a shorted capacitor of wurtzite Al0.67Sc0.33N (0001) between Mo(110) electrodes (8 cation planes thick, ordered alloy with zigzag chains of the rarer cation, bcc Mo strained to fit the film, abrupt single-domain model, with 1/3 N removed and 1/3 O added for each outermost cation at its top interface, polarized toward the top interface, planes counted from the interface that the polarization points away from) was studied in r²SCAN+rVV10 (remark: not checked against measurements), where its cation ⟨q$_{Bader}$⟩ in cation layer 7 equals 2.23 e and its cation ⟨q$_{Bader}$⟩ in cation layer 8 equals 1.90 e. Within r²SCAN+rVV10, an IrAl/HfO$_{2}$/IrAl capacitor (polar Pca2_1 (001) film, (110) electrodes, short-circuited) (8 cation planes thick, CsCl-type IrAl strained to fit the film, abrupt single-domain model, polarization counted from cubic fluorite, polarized from bottom to top, with one O moved from the film's outermost layer into the electrode at the bottom interface, one per 79 Å², neutral cell, planes counted from the interface that the polarization points away from) (remark: not checked against measurements) is found to have a cation ⟨q$_{Bader}$⟩ in cation layer 7 of 2.65 e and a cation ⟨q$_{Bader}$⟩ in cation layer 8 of 2.43 e. Within r²SCAN+rVV10, a shorted MIM structure with ruthenium-terminated RuAl(001) plates and a (001)-oriented P4mm PbTiO$_{3}$ insulator (16 cation planes thick, ending in TiO2 below and PbO above, CsCl-type RuAl strained to fit the film, abrupt single-domain model, polarized away from the top interface, planes counted from the interface that the polarization points away from) (remark: not checked against measurements; the electrode is strained by up to 8.0%) is found to have a cation ⟨q$_{Bader}$⟩ in cation layer 7 of 1.43 e, a cation ⟨q$_{Bader}$⟩ in cation layer 8 of 2.29 e, a cation ⟨q$_{Bader}$⟩ in cation layer 9 of 1.43 e, a cation ⟨q$_{Bader}$⟩ in cation layer 10 of 2.29 e, a cation ⟨q$_{Bader}$⟩ in cation layer 11 of 1.43 e and a cation ⟨q$_{Bader}$⟩ in cation layer 12 of 2.29 e. Within r²SCAN+rVV10, the Mo/o-Hf$_{0.5}$Zr$_{0.5}$O$_{2}$/Mo stack in short circuit ((001)-oriented Pca2_1 film, (110)-oriented metal) (8 cation planes thick, ordered alloy, bcc Mo strained to fit the film, abrupt single-domain model, polarization counted from cubic fluorite, with Zn in place of all the outermost cations and 1 O removed for each outermost cation at its top interface, polarized toward the top interface, planes counted from the interface that the polarization points away from) (remark: not checked against measurements; the film became distorted at an interface) is found to have a cation ⟨q$_{Bader}$⟩ in cation layer 7 of 2.64 e and a cation ⟨q$_{Bader}$⟩ in cation layer 8 of 0.70 e.